Computed values

| Formula | Symmetry | System | Method | Remark | Result |
|---|---|---|---|---|---|
| alpha-quartz SiO₂ | - | H dopant on an O site (H(O)), 1 in 18 | PBE+D3(BJ) | doubtful: it includes the strain energy of another functional's geometry | substitution energy 6.52 eV |
| Mo1 P1 | P6₃/mmc | (10-10) surface, 8.3 Å film | GGA-PBEsol | - | work function 4.82 eV |
| Ga1 S1 | - | isolated sheet | GGA-PBEsol | - | theoretical band gap 2.47 eV |
| full-Heusler Co₂FeAl | - | - | GGA-PBEsol | doubtful | density of states within about 0.2 eV of the Fermi level 0.285 states/eV per atom; spin polarisation near the Fermi level 50.77 % |
| Ga5 In1 N6 | P3m1 | neutral vacant Ga site (Va(Ga)) (site 2 of 5), 36-atom cell | HSEsol | doubtful | net spin moment of the cell 3 μB |
| Ge1 Ni1 Pt1 Si1 | P4mm | (1 1 0) surface, 9.4 Å film | GGA-PBEsol | - | surface energy 0.85 J/m² |
| Gd1 Pt3 | Pm-3m | (1 1 1) surface, 11.8 Å film | GGA-PBEsol | - | magnetic moment 1.76 μB per atom |
| O4 Pb1 Sn3 | Amm2 | isolated sheet, 2 layers | PET-OMat-S+D3(BJ) (machine-learned potential) | - | cleavage energy 0.55 J/m² |
| Al3 As2 Ga1 Sb2 | Pm | - | SCAN | - | theoretical band gap 0.57 eV |
| CSi3 | P3m1 | - | MACE-MPA-0 (machine-learned potential) | - | formation energy 0.25 eV per atom |
| InGa2Al4PAs6 | Cm | - | GGA-PBE | - | hole mass (harmonic mean over directions) 0.175 m_e; energy of mixing from Ga3Al4PAs6 and In3Al4PAs6 in the Cm structure 4.240 meV/atom |
| C1 Nb1 Ta1 | P2/m | neutral C self-interstitial (Cᵢ), 24-atom cell | GGA-PBE | - | largest shift of a host atom 0.123 Å |